Formula; Space group; Method; Result
Na6PtGe2 (sodium platinum germanide); R-3m; r²SCAN; "states at the Fermi level per eV per atom of its element (Pt 5d) 0.33; states at the Fermi level per eV per atom of its element (Ge 4s) 0.016; states at the Fermi level per eV per atom of its element (Ge 4p) 0.52"
In3Te; P4/mmm; r2SCAN+rVV10; "states at the Fermi level per eV per atom of its element (In 5s) 0.088; states at the Fermi level per eV per atom of its element (In 5p) 0.22; states at the Fermi level per eV per atom of its element (Te 5s) 0.017; states at the Fermi level per eV per atom of its element (Te 5p) 0.22"
Ti4Cr2C3P3; C2/c; r²SCAN; "states at the Fermi level per eV per atom of its element (Ti 3d) 0.70; states at the Fermi level per eV per atom of its element (Cr 3d) 0.81; states at the Fermi level per eV per atom of its element (C 2p) 0.052; states at the Fermi level per eV per atom of its element (P 3p) 0.064"
intermetallic HfAu3Al; Pm-3m; r²SCAN; "states at the Fermi level per eV per atom of its element (Hf 5d) 1.15; states at the Fermi level per eV per atom of its element (Au 5d) 0.12; states at the Fermi level per eV per atom of its element (Al 3p) 0.37"
NdIr2; Fd-3m; r²SCAN; "states at the Fermi level per eV per atom of its element (Nd 5d) 0.29; states at the Fermi level per eV per atom of its element (Ir 5d) 0.40"
TaMoC (tantalum molybdenum carbide); C2/m; r²SCAN; "states at the Fermi level per eV per atom of its element (Ta 5d) 0.41; states at the Fermi level per eV per atom of its element (Mo 4d) 0.61; states at the Fermi level per eV per atom of its element (C 2p) 0.062"
intermetallic Pd4Au5Zn; P4/mmm; r²SCAN; "states at the Fermi level per eV per atom of its element (Pd 4d) 0.53; states at the Fermi level per eV per atom of its element (Au 5d) 0.15; states at the Fermi level per eV per atom of its element (Zn 3d) 0.006"
cubic GeSe; -; r²SCAN; "states at the Fermi level per eV per atom of its element (Ge 4s) 0.001; states at the Fermi level per eV per atom of its element (Ge 4p) 0.003; states at the Fermi level per eV per atom of its element (Se 4p) 0.001"